{"compound": "Si6B7P7H36", "space_group": "C2", "method": "DFT (r2SCAN)", "formation energy [eV per atom]": -0.1}
{"compound": "Ba4CuO4", "space_group": "R-3m", "method": "DFT (r2SCAN)", "formation energy [eV per atom]": -2.2}
{"compound": "TiRuS₃", "space_group": "R3c", "method": "r2SCAN+rVV10", "formation energy [eV per atom]": -1.1}
{"compound": "Sc3AsSe6", "space_group": "Cm", "method": "r2SCAN+rVV10", "formation energy [eV per atom]": -1.4}
{"compound": "Ba₂MoN₂", "space_group": "P4/nmm", "method": "DFT (r2SCAN)", "formation energy [eV per atom]": -0.5}
{"compound": "Mg₃MoN₄", "space_group": "C2", "method": "DFT (r2SCAN)", "formation energy [eV per atom]": -0.9}
{"compound": "LaMnCoSi₂", "space_group": "P4/nmm", "method": "DFT (r2SCAN)", "formation energy [eV per atom]": -0.6}
{"compound": "Cu₃AgPO₂", "space_group": "P1", "method": "r2SCAN+rVV10", "formation energy [eV per atom]": -0.8}
{"compound": "CaSO₄", "space_group": "R3m", "method": "DFT (r2SCAN)", "formation energy [eV per atom]": -2.2, "measured": "CaSO4 (anhydrite, Cmcm): formation enthalpy -1434.5 kJ/mol (298 K)"}
{"compound": "BaMnSc₂S₅", "space_group": "Cmcm", "method": "DFT (r2SCAN)", "formation energy [eV per atom]": -2.0}
{"compound": "V₂IrB", "space_group": "Cmcm", "method": "DFT-PBEsol", "formation energy [eV per atom]": -0.5}
{"compound": "Ga₂SiN₃", "space_group": "Pmc2₁", "method": "DFT (r2SCAN)", "formation energy [eV per atom]": -0.8}
{"compound": "Mn₂PdAl", "space_group": "I4/mmm", "method": "DFT (r2SCAN)", "formation energy [eV per atom]": -0.4}
{"compound": "Li₄MnTe₃", "space_group": "P3̄m1", "method": "r2SCAN+rVV10", "formation energy [eV per atom]": -1.0}
{"compound": "BaY₂SnSe₆", "space_group": "Pnnm", "method": "DFT (r2SCAN)", "formation energy [eV per atom]": -1.7}
{"compound": "TiIr₂O₇", "space_group": "P2₁/c", "method": "r2SCAN+rVV10", "formation energy [eV per atom]": -1.5}
{"compound": "In2MoO6", "space_group": "P212121", "method": "DFT (r2SCAN)", "formation energy [eV per atom]": -1.9}
{"compound": "BaTi5GaN2", "space_group": "Cmcm", "method": "DFT (r2SCAN)", "formation energy [eV per atom]": -1.1}
{"compound": "K2LiTa3O9", "space_group": "Pbam", "method": "DFT (r2SCAN)", "formation energy [eV per atom]": -2.9}
{"compound": "GaTi₄SbO₁₂", "space_group": "P2₁2₁2", "method": "r2SCANh", "formation energy [eV per atom]": -2.8}
{"compound": "LiBeGe14Bi", "space_group": "F-43m", "method": "DFT (r2SCAN)", "formation energy [eV per atom]": 0.0}
{"compound": "FeF₃", "space_group": "I4₁/amd", "method": "r2SCAN+U", "formation energy [eV per atom]": -2.5, "measured": "FeF3 (R-3c): formation enthalpy -1042.3 kJ/mol (298 K)"}
{"compound": "Ba₃MgTe₄", "space_group": "P2₁/m", "method": "DFT (r2SCAN)", "formation energy [eV per atom]": -1.8}
{"compound": "YSe₂F", "space_group": "Imma", "method": "r2SCAN+rVV10", "formation energy [eV per atom]": -2.2}